DFT results

rev-vdW-DF2 run on pristine Pt(111), ordered monolayer of the alcohol C8H18O (R-OH → RO* + ½ H2, R = octyl), molecular coverage 4.28 nm⁻², 2 per periodic cell (remark: not checked against measurements) finished: ΔE_rxn per molecule (vs uncoated surface + gas, negative if favourable) = -0.18 eV, monolayer formation energy per unit area from the uncoated surface and the gas (negative if favourable) = -0.8 eV/nm², WF of the uncoated surface = 5.99 eV
HISS run on beta-silicon nitride, (P_Si–V_N) defect complex, 3-coordinate N site, mean N–Si bond length 1.74 Å, spin-only moments 1 μB (charge +1) and 0 μB (charge 0) (remark: one charge is never the lowest (negative U); such barriers missed their lab check, and real ones can be far lower) finished: classical hole capture barrier at charge 0 from the configuration coordinate diagram = 0.40 eV, non-radiative hole-capture barrier by Marcus theory, starting from charge state 0 = 0.22 eV
LDA run on bilayer of GaSe-type Ga2SSe (S-Ga-Ga-Se from the bottom) on H-MoTe2 in AbA CbbC stacking, stacking sequence read from the bottom up, capital letters denote anions, lattice-matched by strain (remark: not checked against measurements) finished: energy relative to AbA BaaB stacking = 16.53 meV per unit cell, interlayer separation measured between the facing planes of atoms = 3.210 Å, potential step ΔV (upper minus lower vacuum) = 216.2 mV, interlayer shear mode (SM) frequency for rigid layers = 13.8 cm-1, LB mode frequency (rigid-layer approximation) = 23.0 cm-1
LAK on r2SCAN geometries run on amorphous 1:1:2 indium-gallium-zinc oxide, O atom (bonded to 1 In, 1 Ga and 2 Zn; 2.98 Å from the defect) at an O vacancy holding one H (charge -1; as H on metal; the missing O was bonded to 2 In and 2 Zn; nearest metals Zn at 1.9 Å, In at 2.1 Å, Zn at 2.7 Å, In at 3.0 Å and Ga at 3.2 Å) (remark: such values missed their lab check; a learned potential made the glass; metals trap two of the electrons, and in HSE06 such forms are almost never as stable as charge +1) finished: ¹⁷O quadrupole coupling constant (C_Q) = -2.07 MHz
rev-vdW-DF2 run on Al(dmap)I2 adsorbed on Al/Cu-terminated η2-CuAl(001) (axes b < c < a), dmap: 1-dimethylamino-2-propoxide (remark: some starts fell apart, so it may be short-lived) finished: d(Al–O) in the adsorbate = 1.86 Å, d(C–O) in the adsorbate = 1.46 Å, longest intra-adsorbate C-N bond length = 1.50 Å, longest intra-adsorbate Al-I bond length = 2.75 Å
GGA-PBEsol run on polar orthorhombic (Pca21) ZrO2 with Ga on 3.12% of the cation sites and V on 3.12% of the cation sites, σ = 0, Zr30GaVO64 SQS (one configuration), monodomain, direction 1 = longest axis, direction 3 = +P defined from the fluorite structure (remark: not checked against measurements) finished: elastic constant C11 = 304 GPa, elastic constant C22 = 357 GPa, elastic constant C33 = 359 GPa, elastic constant C23 = 122 GPa, elastic constant C13 = 98 GPa, elastic constant C12 = 120 GPa
r²SCAN run on a-SiO2/a-InGaZnO4 interface with a nearby oxygen vacancy, 0.7 angstroms inside the InGaZnO4 (amorphous) from interface 2 (remark: one site in one model; one charge is only metastable; includes a wider rearrangement of the stack; an unsure charge correction; a lower structure may be missing; the same calculation in HSE06 missed its lab check) finished: +2/+1 CTL referenced to the VBM of amorphous InGaZnO4 = 4.00 eV
r2SCAN+rVV10 run on vitreous InGaZnO4, reaction Zn-O + HBr → Zn-Br + H-O of one molecule with one Zn-O bond, single 2.05 Å bond chosen for low E_TS, 4 O around the attacked Zn, 2 Ga and 2 Zn around the leaving O, whose other bonds make 99°, 113° and 126° with this one (remark: a learned potential made the glass; other bonds change too; the molecule falls apart with no barrier) finished: ZPVE contribution to the reaction energy ΔE_r (w.r.t. the gas-phase reactant and guest-free glass) = 0.17 eV
HSE06 on r2SCAN geometries run on a-In-Zn-O (cation ratio In:Zn = 2:1), O atom (bonded to 4 In; 2.88 Å from the defect) at interstitial H (charge -1; as H on metal; nearest metals Zn at 1.9 Å, In at 2.0 Å, Zn at 2.1 Å, Zn at 2.8 Å and In at 3.3 Å) (remark: such values missed their lab check; a learned potential made the glass; usually not the lowest form at this charge) finished: ¹⁷O quadrupole coupling constant (C_Q) = 2.72 MHz
r2SCAN+rVV10 run on t-ZrO2 (101) slab in vacuum (P42/nmc, 6 cation layers), hkl for a 3.6 × 3.6 × 5.2 Å cell, adsorbate-free, 1 Zr → Mg substitution + 1 O vacancy per 45 Å² cell, Mg in cation layer 1 from the surface (remark: this method missed its lab check; the doped film is only metastable with the dopants in the middle; includes a rearrangement of a face with the dopants in the middle) finished: ΔE_seg from the slab center, negative if favorable = -1.096 eV per Mg
HSE06-D3(BJ)//r2SCAN+rVV10 run on hydroxylated monoclinic-phase HfO2(-111) at 2.3 terminal OH, 2.3 bridging OH and 2.3 H2O per nm², reaction O-H* + Hf(NEtMe)4 → O-Hf(NEtMe)3* + HNEtMe (first ligand exchange), periodic cell with a 1.31 nm² cross section (remark: not checked against measurements) finished: reaction energy ΔE at the best site sampled, with reactants and products at infinite separation = -2.53 eV, relative energy of the adsorbed product state before desorption (separated reactants = 0) = -1.79 eV
r2SCAN+rVV10//rev-vdW-DF2 run on reaction SiHCl3* → SiCl3* + H* on Ni-terminated δ-Ni2Si(100) (axes b < a < c) precovered with 13.4 Si per nm², simulation cell of 1.05 nm² in the surface plane (remark: not checked against measurements; the surface itself rearranges) finished: reaction energy E_rxn, non-interacting separate adsorbates = -1.80 eV
rev-vdW-DF2 run on Hf in place of one Si atom 0.4 Å below the Si-terminated ZrSi2(021) surface, axes c < a < b finished: height of the hafnium atom over the uppermost atoms of the pristine surface = 0.07 Å, Hf displacement from the ideal lattice site = 0.78 Å, shortest d(Hf–Si) = 2.60 Å, shortest d(Hf–Zr) = 2.85 Å, Hf Bader charge = 0.67 e, maximum host-atom displacement = 0.34 Å
r2SCAN ΔSCF run on amorphous 10:1:1 indium-gallium-zinc oxide, O atom (neighbours In at 2.08 Å (which has 5 O), In at 2.22 Å (5 O), In at 2.25 Å (5 O), In at 2.36 Å (6 O)), undefected host, quenched structure no. 5 (remark: not checked against measurements; a learned potential made the glass) finished: O 1s BE shift vs. mean O BE of the defect-free film = 0.22 eV
HSE06-D3(BJ)//r2SCAN+rVV10 run on sixfold-coordinated site on the α-AlF3 (01-12) surface, reaction Al* + 3 F* + SiH4(g) → Al vacancy + AlHF2(g) + SiH3F(g) at a top Al atom (originally bonded to 6 F), lateral cell area of 1.92 nm² (remark: r2SCAN+rVV10 missed its lab check on which materials etch) finished: energy of the overall reaction per atom removed = 5.74 eV
r2SCAN on HSE06 geometries run on alpha-Al2O3 [R-3c], C on Al's site next to Ga on Al's site, charge +2, spin 1/2, about C1 symmetry, nucleus: O with 4 Al at 1.88 to 2.04 Å, 2.43 Å from the atom with the most spin (remark: in a test radical the isotropic part was over 25% off the all-electron value) finished: isotropic ¹⁷O HFCC = -32.2 MHz, uniaxial hyperfine constant b of the oxygen-17 nucleus (A∥ = a + 2b) = -31.8 MHz
LAK on r2SCAN geometries run on a-In-Ga-O (cation ratio In:Ga = 3:1), In atom (neighbours O at 2.05, 2.10, 2.11, 2.12 and 2.32 Å; nearest metal In at 3.08 Å; 2.45 Å from the defect) at an O vacancy (charge +2; the missing O was bonded to 2 In and 1 Ga; nearest metals Ga at 2.3 Å, In at 2.5 Å, In at 2.5 Å, Ga at 2.6 Å and In at 2.9 Å) (remark: such values missed their lab check, which had only other elements; a learned potential made the glass) finished: C_Q(¹¹⁵In) = 345 MHz, asymmetry parameter of the nuclear quadrupole interaction = 0.67
r²SCAN run on Os2Al3 [I4/mmm, no. 139], isolated [110] wire in vacuum, 0.77 nm in diameter,, 15 atoms/cell, cell formula Al9Os6, 300 K, I ∥ wire axis (remark: not checked against measurements; magnetic here, unlike the bulk, perhaps spuriously; another spin state competes) finished: ballistic conductance = 4.99 G₀, ballistic conductance normalised to cross-sectional area = 0.829 ×10¹⁵ S/m², Sharvin conductance per unit area relative to the bulk value = 1.49, conductivity relative to bulk at the same constant relaxation time = 1.09, majority-spin ballistic conductance fraction G_maj/(G_maj + G_min) = 50 %
rev-vdW-DF2 run on pristine Ni(111), ordered monolayer of the thiol C6HF5S (R-SH → RS* + ½ H2, R = pentafluorophenyl), molecular coverage 3.85 nm⁻², 2 per periodic cell finished: average number of bonds to the surface = 3 per molecule, avg. bond length, adsorbate S to substrate Ni = 2.16 Å
r²SCAN run on antipolar orthorhombic (Pbca) Hf0.5Zr0.5O2 with Mg on 3.12% of the cation sites, compensating vacancies on 1.56% of the O sites and uncompensated vacancies on 1.56% of the O sites, stress-free, one quasi-random Zr16Hf15MgO62 cell (remark: not checked against measurements) finished: relative energy (polar Pca2_1 phase = 0) = -8.0 meV per formula unit
HISS run on an O vacancy with added F near the interface of Al2O3 on As-terminated GaAs(001), 1.8 Å into the amorphous Al2O3 from interface 1, the upper As-terminated (001) face of GaAs against Al2O3 (remark: one site in one model; includes a wider rearrangement of the stack; its depth differs with its charge; the same calculation in HSE06 missed its lab check) finished: E_t − E_v (+1/-1), GaAs = 0.67 eV
r²SCAN run on an O vacancy with added H near the interface of amorphous HfO2 on amorphous Al2O3, 1.9 Å into the amorphous Al2O3 from interface 1 (remark: one site in one model; the passivant doesn't stay bonded at the defect; this method missed its lab check) finished: length of the O-H bond, charge +3 = 0.967 Å, harmonic O-H bond-stretching frequency, q = +3 = 3716 cm-1, anharmonic O-H stretch LVM frequency, charge state +3 = 3535 cm-1, harmonic O-D stretch wavenumber at charge state +3 = 2705 cm-1, anharmonic fundamental O–²H stretch wavenumber, charge state +3 = 2609 cm-1
r2SCAN+rVV10 run on α-cristobalite SiO2(101) slab bearing 4.9 single silanols (≡Si-OH) per square nanometer of surface, band of the bend of CH bonded to two C (mixed with the rock of CH3 bonded to O; the 2nd highest in wavenumber of 8 such; 2 modes per cell) at the reacting site after the step O-H* + SiPh(OMe)3 → O-SiPh(OMe)2* + MeOH, lateral cell size 1.6 nm² (remark: the product may have lower forms) finished: band composition (share of the assigned motion) = 66 %
LC-ωPBE-D3(BJ)/SMD//B3LYP-D4 run on the aqueous cleavage of the Si-N bond of Si(SiH3)2(NH2)-NHSiH3 (a cluster model of silicon-rich nitride) by HF, 3 further explicit waters, etchant at 1 mol/L, associative path (remark: this method missed its lab check) finished: G_rel of the reactant complex (RC) at 25 °C, with the infinitely separated reactants set to zero = 2.9 kJ mol⁻¹, relative Gibbs energy of TS1 (Si-F formation, 25 °C, separated reactants taken as zero) = 18.8 kJ mol⁻¹, ΔG(INT1, adduct) at 25 °C relative to separated reactants = -29.5 kJ mol⁻¹, Gibbs free energy of TS2 (2 H transfers) relative to the separated reactants at 25 °C = 35.3 kJ mol⁻¹, Gibbs free energy of the second intermediate (adduct) relative to the separated reactants at 25 °C = -1.3 kJ mol⁻¹, Gibbs free energy of the product complex relative to the separated reactants at 25 °C = -52.6 kJ mol⁻¹